Simulation summary

wurtzite aluminium nitride, Ta_Al center, charge +1, spin 1/2, about Cs symmetry, nucleus: Al with 4 N at 1.87 to 1.89 Å, 3.22 Å from the atom with the most spin, mean of 2 alike | DD-PBE0 on HSE06 geometries (remark: the isotropic part lacks core polarization) | isotropic ²⁷Al hyperfine coupling a 8.26 MHz | axial ²⁷Al hyperfine coupling b (A∥ = a + 2b) 0.94 MHz
sapphire (aluminium oxide), Ca_Al–N_O center, charge +1, spin 1/2, about C1 symmetry, nucleus: Al with 6 O at 1.80 to 2.03 Å, 3.47 Å from the atom with the most spin | PBEsol on HSE06 geometries (remark: this charge is never the stable one; the isotropic part lacks core polarization) | isotropic ²⁷Al hyperfine coupling a -3.59 MHz | axial ²⁷Al hyperfine coupling b (A∥ = a + 2b) 1.34 MHz